Simulation summary

| Compound | System | Method | Remark | Free energy of reaction (each gas at 1 bar, 25 °C) [eV] | Free energy of reaction (each gas at 1 bar, 400 °C) [eV] | Free energy of reaction (each gas at 1 bar, 900 °C) [eV] |
|---|---|---|---|---|---|---|
| ZrSiO4 with an amorphous structure | reaction Zr-O + H2O → Zr-OH + H-O of one molecule with one Zr-O bond, one scissile bond of 2.09 Å selected for a low-lying transition state, with 5 O around the target Zr and 3 Zr around the leaving O, whose other bonds are at 98° and 149° to it | r²SCAN+rVV10 | this method missed its lab check on reaction energies; a learned potential made the glass; other bonds change too; the search is unsure in glasses with a metal; the attacked bond doesn't fully break | -0.76 | -0.12 | 0.71 |